| compound | functional | remark | log10(k_f/s⁻¹) at 200 °C | log10(k_f/s⁻¹) at 300 °C | log10(k_f/s⁻¹) at 400 °C | log10 of the reverse rate constant in s⁻¹ at 300 °C |
|---|---|---|---|---|---|---|
| the reaction Mo(NH3)Br3* → Mo(HBr)(NH2)Br2* on Mo/N-terminated β-Mo2N(001) | harmonic transition-state theory on rev-vdW-DF2 | this method missed its lab check on barriers; the barrier may be far too high, as the path may not begin at the reactant's lowest pose; only an estimate, as no saddle converged | -0.2 | 2.3 | 4.1 | 11.3 |